Simulation summary

crystal & symmetry & case & theory & remark & result \\
\hline
beta-InSe & P63/mmc & -0.5% uniaxial strain along [11-20] & DFT-LDA & - & strain energy E$_{s}$ 0.136 meV per atom; stress along the uniaxial loading direction (positive for tension) -0.307 GPa \\
Ba2AlNbO6 & Fm-3m & -2.4% uniaxial strain along [111] & rMS-RPBEl & - & strain energy E$_{s}$ 7.521 meV per atom; stress along the uniaxial loading direction (positive for tension) -7.528 GPa \\
Ba$_{4}$SeTe$_{3}$ & Cmmm & -0.8% (001) biaxial strain & r2SCAN meta-GGA & - & strain energy E$_{s}$ 1.057 meV per atom; ⟨σ$_{∥}$⟩ (tension positive) -0.507 GPa \\
γ-Si3N4 & Fd-3m & +5.4% shear strain between [001] and [110] & DFT-LDA & - & strain energy E$_{s}$ 25.46 meV per atom; shear stress 18.43 GPa \\
ZrTiSi & I4/mmm & +2.4% (001) biaxial strain, out-of-plane dimension fixed & PET-OMat-S (machine-learned potential) & - & strain energy E$_{s}$ 17.11 meV per atom; ⟨σ$_{∥}$⟩ (tension positive) 6.082 GPa \\
rutile MgF$_{2}$ & - & shear strain of +3% between the [001] and [110] directions & optB88-vdW & - & strain energy E$_{s}$ 1.663 meV per atom; shear stress 1.544 GPa \\
Zr4GeSi & I422 & -1.5% biaxial strain in the (100) plane & MACE-MPA-0 (machine-learned potential) & - & strain energy E$_{s}$ 6.185 meV per atom; ⟨σ$_{∥}$⟩ (tension positive) -3.399 GPa \\
HfS$_{3}$ & P2$_{1}$/m & shear strain of +1.8% between the [100] and [010] directions & r²SCAN+D3(BJ) & - & strain energy E$_{s}$ 0.778 meV per atom; shear stress 0.677 GPa \\
B$_{3}$N$_{2}$P & I-4m2 & +1.5% (110) biaxial strain, out-of-plane dimension fixed & GFN1-xTB (tight binding) & - & strain energy E$_{s}$ 7.173 meV per atom; ⟨σ$_{∥}$⟩ (tension positive) 9.528 GPa \\
LiSrZnF$_{6}$ & P312 & +1.5% (0001) biaxial strain & MACE-MPA-0 (machine-learned potential) & - & strain energy E$_{s}$ 1.503 meV per atom; ⟨σ$_{∥}$⟩ (tension positive) 1.120 GPa \\
InGaZnO$_{4}$ & R3m & +0.5% (10-10) biaxial strain & PET-OMAD-S+D3(BJ) (machine-learned potential) & - & strain energy E$_{s}$ 0.425 meV per atom; ⟨σ$_{∥}$⟩ (tension positive) 1.169 GPa \\
4H-Ag & P6$_{3}$/mmc & -1% (0001) biaxial strain & r²SCAN-L & doubtful & strain energy E$_{s}$ 1.705 meV per atom \\
MnRe$_{3}$Ga$_{4}$Si$_{4}$ & I4mm & uniaxially strained by -1.5% along [110] & r2SCAN meta-GGA & - & strain energy E$_{s}$ 3.147 meV per atom; stress along the uniaxial loading direction (positive for tension) -5.083 GPa \\
GeSi3 & Pmma & +2% uniaxial strain along [100] & r2SCAN meta-GGA & - & strain energy E$_{s}$ 4.094 meV per atom; stress along the uniaxial loading direction (positive for tension) 3.199 GPa \\
Sc$_{2}$ZnAl$_{3}$ & R-3m & +0.75% (0001) biaxial strain & PET-OMat-S (machine-learned potential) & - & strain energy E$_{s}$ 1.135 meV per atom; ⟨σ$_{∥}$⟩ (tension positive) 1.349 GPa \\
SrThCl$_{6}$ & R-3 & shear strain of +1.5% between the [11-20] and [0001] directions & r2SCAN meta-GGA & - & strain energy E$_{s}$ 0.254 meV per atom; shear stress 0.166 GPa \\
Co$_{2}$SbAsS$_{2}$ & P2$_{1}$ & uniaxially strained by +3% along [001], zero transverse strain & r2SCAN meta-GGA & - & strain energy E$_{s}$ 12.21 meV per atom; stress along the uniaxial loading direction (positive for tension) 8.080 GPa \\
orthorhombic ZnGeN$_{2}$ & Pna2$_{1}$ & +2.25% (001) biaxial strain & MACE-MPA-0 (machine-learned potential) & - & strain energy E$_{s}$ 13.82 meV per atom; ⟨σ$_{∥}$⟩ (tension positive) 7.936 GPa \\
AlB2-type CrB$_{2}$ & - & +2.25% (11-20) biaxial strain, out-of-plane dimension fixed & MACE-MPA-0 (machine-learned potential) & - & strain energy E$_{s}$ 13.24 meV per atom; ⟨σ$_{∥}$⟩ (tension positive) 11.75 GPa \\
wurtzite AlN & P63mc & +1% uniaxial strain along [0001] & r2SCAN meta-GGA & - & strain energy E$_{s}$ 1.063 meV per atom; stress along the uniaxial loading direction (positive for tension) 3.530 GPa \\
omega-phase Ti & - & uniaxially strained by +1.5% along [0001] & PET-MAD-S 1.6 (machine-learned potential) & - & strain energy E$_{s}$ 2.647 meV per atom; stress along the uniaxial loading direction (positive for tension) 3.214 GPa \\
Mg$_{7}$S$_{2}$Se$_{3}$Te$_{2}$ & R3m & -1% (0001) biaxial strain & r2SCAN meta-GGA & - & strain energy E$_{s}$ 1.514 meV per atom; ⟨σ$_{∥}$⟩ (tension positive) -0.902 GPa \\
BeSe & P4$_{2}$/mnm & uniaxially strained by +2% along [001] & GFN1-xTB (tight binding) & - & strain energy E$_{s}$ 3.708 meV per atom; stress along the uniaxial loading direction (positive for tension) 3.281 GPa \\
cubic Mg$_{2}$Si & - & -1.5% (110) biaxial strain & r2SCAN meta-GGA & - & strain energy E$_{s}$ 4.352 meV per atom; ⟨σ$_{∥}$⟩ (tension positive) -2.252 GPa \\